Calculated properties

PBE run on SiSn (No. 216) finished: energy relative to the C222 phase = -161.3 meV/atom